Computed values

LAK run on HfZrO4 [Cmmm] (remark: doubtful: it includes the strain energy of another functional's geometry) finished: energy relative to the R-3m structure = -58.80 meV/atom
PW91 run on NiAs-type TiS (remark: doubtful: it includes the strain energy of another functional's geometry) finished: energy relative to the R-3m structure = -84.13 meV/atom